Compound & Symmetry & System & Functional & Remark & Change in relaxed ideal work of fracture per Cu atom (energy at the new surface minus that in the bulk, negative if embrittling) [eV] & Relative change in relaxed work of separation with respect to the pure crystal [%] \\
\hline
Ir & Fm$\bar{3}$m & cleavage through a sheet of Cu on Ir sites in the (111) plane, 3.91 Cu atoms/nm² (1 per 4 primitive surface cells), charge-neutral supercell, cleaved between atomic layers 2.22 Å apart & r2SCAN+rVV10 on r2SCAN geometries & the same calculation in r2SCAN missed its lab check & -0.23 & -2.5 \\